First-principles data

LaMg2ZnP3 (P63/mmc) by r2SCAN -> rms thermal displacement of P atoms parallel to c at 298 K 0.088 Å, root-mean-square displacement of phosphorus perpendicular to the c axis at 298 K 0.086 Å
BaYCuTe$_2$Se (Cmcm, #63) by r2SCAN+rVV10 -> r.m.s. amplitude of vibration of selenium parallel to the a axis at 298 K 0.094 Å, b-axis RMS displacement of Se at 298 K 0.100 Å, rms thermal displacement of Se atoms parallel to c at 298 K 0.084 Å
barium pyrovanadate (P$\bar{1}$, #2) by r2SCAN -> r.m.s. amplitude of vibration of oxygen parallel to the a axis at 298 K 0.118 Å, b-axis RMS displacement of O at 298 K 0.128 Å, rms thermal displacement of O atoms parallel to c at 298 K 0.126 Å
TlCuHfSe3 (Cmcm) by r2SCAN -> r.m.s. amplitude of vibration of hafnium parallel to the a axis at 298 K 0.088 Å, b-axis RMS displacement of Hf at 298 K 0.107 Å, rms thermal displacement of Hf atoms parallel to c at 298 K 0.110 Å, r.m.s. amplitude of vibration of selenium parallel to the a axis at 298 K 0.094 Å, b-axis RMS displacement of Se at 298 K 0.103 Å, rms thermal displacement of Se atoms parallel to c at 298 K 0.097 Å
1T-titanium ditelluride (P$\bar{3}$m1, #164) by r2SCAN+rVV10 -> rms thermal displacement of Ti atoms parallel to c at 298 K 0.098 Å, root-mean-square displacement of titanium perpendicular to the c axis at 298 K 0.096 Å, rms thermal displacement of Te atoms parallel to c at 298 K 0.090 Å, root-mean-square displacement of tellurium perpendicular to the c axis at 298 K 0.085 Å
Zn2P2Se6 (R-3) by r2SCAN+rVV10 -> rms thermal displacement of Zn atoms parallel to c at 298 K 0.192 Å, root-mean-square displacement of zinc perpendicular to the c axis at 298 K 0.132 Å, rms thermal displacement of P atoms parallel to c at 298 K 0.137 Å, root-mean-square displacement of phosphorus perpendicular to the c axis at 298 K 0.086 Å, rms thermal displacement of Se atoms parallel to c at 298 K 0.146 Å, root-mean-square displacement of selenium perpendicular to the c axis at 298 K 0.103 Å
YFe$_6$Ga$_6$ (Immm, #71) by r2SCAN -> r.m.s. amplitude of vibration of yttrium parallel to the a axis at 298 K 0.079 Å, b-axis RMS displacement of Y at 298 K 0.080 Å, rms thermal displacement of Y atoms parallel to c at 298 K 0.072 Å, r.m.s. amplitude of vibration of iron parallel to the a axis at 298 K 0.064 Å, b-axis RMS displacement of Fe at 298 K 0.068 Å, rms thermal displacement of Fe atoms parallel to c at 298 K 0.065 Å
Cs$_4$BiSbCl$_{12}$ (I4$_1$/amd, #141) by r2SCAN+rVV10 -> rms thermal displacement of Cs atoms parallel to c at 298 K 0.168 Å, root-mean-square displacement of cesium perpendicular to the c axis at 298 K 0.168 Å, rms thermal displacement of Bi atoms parallel to c at 298 K 0.131 Å, root-mean-square displacement of bismuth perpendicular to the c axis at 298 K 0.147 Å, rms thermal displacement of Sb atoms parallel to c at 298 K 0.140 Å, root-mean-square displacement of antimony perpendicular to the c axis at 298 K 0.141 Å
α-quartz silica by r2SCAN -> rms thermal displacement of Si atoms parallel to c at 298 K 0.072 Å, root-mean-square displacement of silicon perpendicular to the c axis at 298 K 0.076 Å, rms thermal displacement of O atoms parallel to c at 298 K 0.103 Å, root-mean-square displacement of oxygen perpendicular to the c axis at 298 K 0.106 Å
La2Co2O5 (Pnma) by r2SCAN+U -> r.m.s. amplitude of vibration of oxygen parallel to the a axis at 298 K 0.119 Å, b-axis RMS displacement of O at 298 K 0.101 Å, rms thermal displacement of O atoms parallel to c at 298 K 0.102 Å
RhSb$_3$S$_8$ (R$\bar{3}$m, #166) by r2SCAN+rVV10 -> rms thermal displacement of Rh atoms parallel to c at 298 K 0.109 Å, root-mean-square displacement of rhodium perpendicular to the c axis at 298 K 0.081 Å, rms thermal displacement of Sb atoms parallel to c at 298 K 0.133 Å, root-mean-square displacement of antimony perpendicular to the c axis at 298 K 0.088 Å, rms thermal displacement of S atoms parallel to c at 298 K 0.119 Å, root-mean-square displacement of sulfur perpendicular to the c axis at 298 K 0.111 Å
Ba3HoRu2O9 (P63/mmc) by r2SCAN -> rms thermal displacement of O atoms parallel to c at 298 K 0.093 Å, root-mean-square displacement of oxygen perpendicular to the c axis at 298 K 0.096 Å
YAlWO$_6$ (P$\bar{3}$1c, #163) by r2SCAN -> rms thermal displacement of O atoms parallel to c at 298 K 0.079 Å, root-mean-square displacement of oxygen perpendicular to the c axis at 298 K 0.075 Å
ZnNiAl$_4$O$_8$ (R3m, #160) by r2SCAN+U -> rms thermal displacement of Zn atoms parallel to c at 298 K 0.067 Å, root-mean-square displacement of zinc perpendicular to the c axis at 298 K 0.065 Å, rms thermal displacement of Ni atoms parallel to c at 298 K 0.064 Å, root-mean-square displacement of nickel perpendicular to the c axis at 298 K 0.071 Å, rms thermal displacement of Al atoms parallel to c at 298 K 0.061 Å, root-mean-square displacement of aluminum perpendicular to the c axis at 298 K 0.060 Å
MgVO(AsO$_4$) (P2$_1$2$_1$2$_1$, #19) by r2SCAN -> r.m.s. amplitude of vibration of magnesium parallel to the a axis at 298 K 0.144 Å, b-axis RMS displacement of Mg at 298 K 0.119 Å, rms thermal displacement of Mg atoms parallel to c at 298 K 0.085 Å, r.m.s. amplitude of vibration of vanadium parallel to the a axis at 298 K 0.070 Å, b-axis RMS displacement of V at 298 K 0.083 Å, rms thermal displacement of V atoms parallel to c at 298 K 0.072 Å
Na$_3$GaB$_4$O$_9$ (P2$_1$/m, #11) by r2SCAN -> r.m.s. amplitude of vibration of sodium parallel to the a axis at 298 K 0.107 Å, b-axis RMS displacement of Na at 298 K 0.120 Å, rms thermal displacement of Na atoms parallel to c at 298 K 0.122 Å, r.m.s. amplitude of vibration of gallium parallel to the a axis at 298 K 0.078 Å, b-axis RMS displacement of Ga at 298 K 0.074 Å, rms thermal displacement of Ga atoms parallel to c at 298 K 0.072 Å